Calculated properties

Compound; Symmetry; System; Functional; Result
Ni₂GeSb; P-6m2; -; r²SCAN; magnetic moment per atom 0.00 Bohr magnetons per atom
W₃TcAs₈; C2/m; -; r²SCAN; mean atomic volume 16.9 A^3/atom
TlBiO₃; R-3; (0001) surface plane; r2SCAN+rVV10; ionization energy 5.77 eV
CuAu₂; I4/mmm; (001) surface plane; r²SCAN; E_vac − EF 4.91 eV